DFT results

DFT-r2SCAN predicts that K2Ru(NO)(NO2)2Cl3 (P21/m, no. 11) has a conduction-band density-of-states effective mass of 7.7 m₀, an electron effective density of states (Nc) at 300 K of 5.4e+20 per cm³, a CB1–CB2 separation of 0.01 eV, an effective hole mass of 8.8 m₀, a mh* (DOS) of 11 m₀ and a hole effective density of states (Nv) at 300 K of 9.2e+20 per cm³. DFT-r2SCAN predicts that PtGeTe (Pca21, no. 29) has a conduction-band density-of-states effective mass of 0.78 m₀, an electron effective density of states (Nc) at 300 K of 1.7e+19 per cm³, a CB1–CB2 separation of 0.17 eV, an effective hole mass of 0.23 m₀, a mh* (DOS) of 0.70 m₀ and a hole effective density of states (Nv) at 300 K of 1.5e+19 per cm³. r2SCAN+rVV10 predicts that C8H24Ge4MnN2S10 (I-4, no. 82) has a conduction-band density-of-states effective mass of 2.8 m₀, an electron effective density of states (Nc) at 300 K of 1.1e+20 per cm³, an energy distance to the next-lowest conduction band with the same spin orientation of 0.09 eV, an effective hole mass of 14 m₀, a mh* (DOS) of 5.5 m₀ and a hole effective density of states (Nv) at 300 K of 3.2e+20 per cm³. r2SCAN+rVV10 gives C25H28N2O12S2 (P1, no. 1) a conduction-band density-of-states effective mass of 9.9 m₀, an electron effective density of states (Nc) at 300 K of 7.9e+20 per cm³, a CB1–CB2 separation of 0.12 eV, an effective hole mass of 8.9 m₀, a mh* (DOS) of 6.7 m₀ and a hole effective density of states (Nv) at 300 K of 4.4e+20 per cm³. r2SCAN+rVV10 gives C18H14AuCl2PS (P-1) a conduction-band density-of-states effective mass of 11 m₀, an electron effective density of states (Nc) at 300 K of 8.8e+20 per cm³, a CB1–CB2 separation of 0.00 eV, an effective hole mass of 18 m₀, a mh* (DOS) of 8.6 m₀ and a hole effective density of states (Nv) at 300 K of 6.3e+20 per cm³. r2SCAN+rVV10 gives C4H3N5 (P21/c, no. 14) a conduction-band density-of-states effective mass of 12 m₀, an electron effective density of states (Nc) at 300 K of 1.1e+21 per cm³, a CB1–CB2 separation of 0.00 eV, an effective hole mass of 15 m₀, a mh* (DOS) of 18 m₀ and a hole effective density of states (Nv) at 300 K of 1.9e+21 per cm³. r2SCAN+rVV10 gives CaPb2I6 (R-3m, no. 166) a conduction-band density-of-states effective mass of 0.54 m₀, an electron effective density of states (Nc) at 300 K of 1e+19 per cm³, a CB1–CB2 separation of 0.09 eV, an effective hole mass of 2.2 m₀, a mh* (DOS) of 2.1 m₀ and a hole effective density of states (Nv) at 300 K of 7.6e+19 per cm³. DFT-r2SCAN gives Li2CoAgH6 (P-3m1, no. 164) a conduction-band density-of-states effective mass of 1.3 m₀, an electron effective density of states (Nc) at 300 K of 3.6e+19 per cm³, a CB1–CB2 separation of 1.89 eV, an effective hole mass of 1.1 m₀, a mh* (DOS) of 1.7 m₀ and a hole effective density of states (Nv) at 300 K of 5.8e+19 per cm³. r2SCAN+U gives CaCrO3 (C2/c) a conduction-band density-of-states effective mass of 2.0 m₀, an electron effective density of states (Nc) at 300 K of 7.3e+19 per cm³, an energy distance to the next-lowest conduction band with the same spin orientation of 0.16 eV, an effective hole mass of 2.3 m₀, a mh* (DOS) of 2.7 m₀ and a hole effective density of states (Nv) at 300 K of 1.1e+20 per cm³. r2SCAN+rVV10 predicts that ScH2Br3 (P63/mmc, no. 194) has a conduction-band density-of-states effective mass of 1.4 m₀, an electron effective density of states (Nc) at 300 K of 4e+19 per cm³, a CB1–CB2 separation of 1.12 eV, an effective hole mass of 1.7 m₀, a mh* (DOS) of 1.7 m₀ and a hole effective density of states (Nv) at 300 K of 5.4e+19 per cm³. DFT-r2SCAN predicts that Pb2NbO2(SeO3)2Cl (P21, no. 4) has a conduction-band density-of-states effective mass of 4.1 m₀, an electron effective density of states (Nc) at 300 K of 2.1e+20 per cm³, a CB1–CB2 separation of 1.00 eV, an effective hole mass of 4.7 m₀, a mh* (DOS) of 7.4 m₀ and a hole effective density of states (Nv) at 300 K of 5e+20 per cm³. DFT-r2SCAN predicts that SrAl2(P2O7)2 (P-1) has a conduction-band density-of-states effective mass of 0.64 m₀, an electron effective density of states (Nc) at 300 K of 1.3e+19 per cm³, a CB1–CB2 separation of 1.50 eV, an effective hole mass of 6.7 m₀, a mh* (DOS) of 9.0 m₀ and a hole effective density of states (Nv) at 300 K of 6.8e+20 per cm³. DFT-HSE06 gives C5H9EuN2O8 (C2221, no. 20) a conduction-band density-of-states effective mass of 16 m₀, an electron effective density of states (Nc) at 300 K of 1.6e+21 per cm³, an effective hole mass of 5.3 m₀, a smallest eigenvalue of the hole effective mass tensor of 2.7 m₀, an effective mass of holes mh along the highest-mass direction of 15 m₀ and a mh* (DOS) of 3.6 m₀. DFT-r2SCAN predicts that PmSm4N5 (I4) has a conduction-band density-of-states effective mass of 0.23 m₀, an electron effective density of states (Nc) at 300 K of 2.8e+18 per cm³, a CB1–CB2 separation of 1.31 eV, an effective hole mass of 0.50 m₀, a mh* (DOS) of 1.2 m₀ and a hole effective density of states (Nv) at 300 K of 3.4e+19 per cm³. DFT-r2SCAN predicts that ordered Na0.75Li0.25F (Cmmm, no. 65) has a conduction-band density-of-states effective mass of 0.62 m₀, an electron effective density of states (Nc) at 300 K of 1.2e+19 per cm³, a CB1–CB2 separation of 3.64 eV, an effective hole mass of 6.7 m₀, a mh* (DOS) of 12 m₀ and a hole effective density of states (Nv) at 300 K of 9.9e+20 per cm³. r2SCAN+rVV10 predicts that Cs3Cd2GeBr9 (P-3m1) has a conduction-band density-of-states effective mass of 0.25 m₀, an electron effective density of states (Nc) at 300 K of 3.1e+18 per cm³, a CB1–CB2 separation of 2.03 eV, an effective hole mass of 0.65 m₀, a mh* (DOS) of 1.0 m₀ and a hole effective density of states (Nv) at 300 K of 2.6e+19 per cm³.